We ran TPSS on the InSb (110) surface (7.0 Å film) (remark: doubtful: it includes the strain energy of another functional's geometry) and found that its surface energy is 0.4 J/m2.
We ran DFT-LDA on a neutral Ti-on-Ag antisite in BaAg2TiS4 (I222) (32-atom cell, from the pure elements) and found that its formation energy is -0.6 eV.
When the (100) surface of PdNiGe (P4/nmm) (7.3 Å film) is calculated with GGA-PBE, the work function is 4.6 eV.
When the (001) surface of Hf2NbN3 (Immm) (19.0 Å film) is calculated with GGA-PBEsol, the work function is 3.6 eV.